DFT results

Stillinger-Weber (force field) predicts that CdZnS2 [No. 115] (+1% axial strain in the [110] direction) has a volume per atom of 22 Å3/atom.

GGA-PBEsol gives Y2Sc5GaN8 [P4/mmm] (-1% biaxial strain in the (001) plane) a volume per atom of 12 Å3/atom.

GGA-PBE predicts that Ga3PSb2 [No. 156] has a volume per atom of 27 Å3/atom.

RPBE predicts that TiSi [Cmmm] has a volume per atom of 15 Å3/atom.

GGA-PBE predicts that FeCoNi [No. 107] (+2% biaxial strain parallel to (100)) has a volume per atom of 11 Å3/atom.

GGA-PBEsol gives IrPdGe [No. 194] a volume per atom of 14 Å3/atom.

GGA-PBE predicts that Hf2Zr2C3N [No. 166] (-3.6% biaxial strain parallel to (0001)) has a volume per atom of 12 Å3/atom.

PBE+D3(BJ) predicts that TiSnS4 [No. 156] has a volume per atom of 21 Å3/atom.